Compound  Space group  Method  Result
cryolite-type sodium yttrium chloride  -  r²SCAN  mass density 2.46 g cm⁻³; formation energy with respect to competing phases 8 meV/atom; cohesive energy per atom 3.83 eV/atom
RhPdAl2  Fm-3m, cubic  r²SCAN  mass density 7.96 g cm⁻³; formation energy with respect to competing phases 72 meV/atom; cohesive energy per atom 5.16 eV/atom; Fermi-level density of states 0.52 per eV per atom